Calculated properties

According to PBE0-D3(BJ) on r2SCAN+rVV10 geometries, one CO2 molecule in amorphous hydrogenated silicon carbonitride (a-SiCN:H) containing 21 at.% hydrogen (Si46N32C26H28 model) (lowest-energy site in one cell, centered 2.15 Å from the nearest atom of the pristine glass, shortest contact O–H 2.18 Å) (remark: not checked against measurements; the glass is a bond-switching model; for the intact gas, which may also react with the glass) has a ΔE_sol (free gas → dissolved state, negative if exothermic) of -0.31 eV. According to PBEsol on r2SCAN geometries, amorphous Ga2O3 with one added Mo atom (q = +3, midgap Fermi level, mean over the most stable site in each supercell) (remark: not checked against measurements; a learned potential made the glass; an electronic state is unsure) has an incorporation energy with respect to bulk Mo of -1.66 eV and an insertion energy relative to an isolated Mo atom of -8.78 eV.